First-principles data

* gaseous cyclo[CH2CHCHCH2CHCHCHCH]: PBE0-D3(BJ) r_min(C–H) 1.090 angstrom, d_max(C-H) 1.10 angstrom, minimum C-C distance 1.330 angstrom, maximum C-C bond length 1.51 angstrom
* gaseous SiH3N(C(CH3)(NCH3))(CH3): PBE0-D3(BJ) r_min(C–H) 1.090 angstrom, d_max(C-H) 1.10 angstrom, r_min(C–N) 1.280 angstrom, d_max(C-N) 1.44 angstrom, C-C distance 1.50 Å, R(Si-N) 1.76 angstrom
* gaseous CH2CHNCH2: PBE0-D3(BJ) r_min(C–H) 1.080 angstrom, d_max(C-H) 1.10 angstrom, C-C distance 1.33 Å, r_min(C–N) 1.270 angstrom, d_max(C-N) 1.39 angstrom
* gaseous mmp⁺, singlet, rearranged, cation of: 1-methoxy-2-methyl-2-propoxyl radical: ωB97X-D3(BJ) shortest d(C–H) 1.096 angstrom, shortest d(C–O) 1.266 angstrom, shortest C-C distance 1.478 Å
* gaseous CH3NHCH2CH2N(CH3)CH3: PBE0-D3(BJ) r_min(C–H) 1.090 angstrom, d_max(C-H) 1.10 angstrom, r_min(C–N) 1.440 angstrom, d_max(C-N) 1.45 angstrom, R(N-H) 1.01 angstrom, C-C distance 1.52 Å
* gaseous CHCCHCHCCH: PBE0-D3(BJ) r_min(C–H) 1.060 angstrom, d_max(C-H) 1.08 angstrom, minimum C-C distance 1.200 angstrom, maximum C-C bond length 1.41 angstrom
* gaseous PhOMe⁻, doublet, in loosely held pieces, anion of: anisole: ωB97X-D3(BJ) (remark: the ion is at best metastable) shortest d(C–H) 1.095 angstrom, shortest d(C–O) 1.273 angstrom, shortest C-C distance 1.390 Å
* gaseous CH3CH(CH3)NCHCHNC(CH2)CH3: PBE0-D3(BJ) r_min(C–H) 1.080 angstrom, d_max(C-H) 1.10 angstrom, minimum C-C distance 1.330 angstrom, maximum C-C bond length 1.52 angstrom, r_min(C–N) 1.260 angstrom, d_max(C-N) 1.45 angstrom
* gaseous CH3CH2C(O)CHCHCCH: PBE0-D3(BJ) r_min(C–H) 1.060 angstrom, d_max(C-H) 1.10 angstrom, minimum C-C distance 1.200 angstrom, maximum C-C bond length 1.51 angstrom, R(C-O) 1.21 angstrom
* gaseous BH2N(C(CH3)(NCH(CH3)2))(CH(CH3)2): PBE0-D3(BJ) r_min(C–H) 1.090 angstrom, d_max(C-H) 1.10 angstrom
* gaseous CH2ClBr⁻, doublet, in loosely held pieces, anion of: bromochloromethane: ωB97X-D3(BJ) shortest d(C–H) 1.087 angstrom, R_C–Cl 1.708 angstrom, R_C–Br 3.655 angstrom
* gaseous tBuI⁻, doublet, in loosely held pieces, anion of: tert-butyl iodide: ωB97X-D3(BJ) shortest d(C–H) 1.103 angstrom, shortest C-C distance 1.498 Å
* gaseous CH3NHCHCH2: PBE0-D3(BJ) r_min(C–H) 1.080 angstrom, d_max(C-H) 1.10 angstrom, C-C distance 1.34 Å, r_min(C–N) 1.370 angstrom, d_max(C-N) 1.44 angstrom, R(N-H) 1.00 angstrom
* gaseous CH3CCCCH: PBE0-D3(BJ) r_min(C–H) 1.060 angstrom, d_max(C-H) 1.09 angstrom, minimum C-C distance 1.210 angstrom, maximum C-C bond length 1.45 angstrom
* gaseous cyclo[C(CH2CH3)CH2CH2CH2CH]: PBE0-D3(BJ) r_min(C–H) 1.080 angstrom, d_max(C-H) 1.10 angstrom, minimum C-C distance 1.330 angstrom, maximum C-C bond length 1.54 angstrom
* gaseous cyclo[CH2CH2CH2CH2CH2CH2CH2CH2]: PBE0-D3(BJ) r_min(C–H) 1.090 angstrom, d_max(C-H) 1.10 angstrom, minimum C-C distance 1.520 angstrom, maximum C-C bond length 1.53 angstrom